First-principles data

Cu substituting for Ru at the Σ9 (221)[1-10] symmetric tilt grain boundary in CsCl-type RuAl, substituting for Ru 1.3 Å from the boundary plane, one solute atom per 0.80 nm² | r²SCAN (remark: not checked against measurements) | bulk-to-segregation-site energy difference for the solute, substitutional in bulk RuAl as reference (negative = exothermic segregation) -0.03 eV